r2SCAN+SOC run on tetragonal Ga2 V3(100) (space group P4/mbm), 9.8 Å slab finished: electronic density of states near the Fermi level (within about 0.2 eV) = 0.820 states/eV per atom
HSE run on Ge1 Ru2 Ta1, (100) surface slab, thickness ≈ 8 Å, indices referred to the ordered cell, Os substituted for the outermost Ru finished: electronic density of states near the Fermi level (within about 0.2 eV) = 0.467 states/eV per atom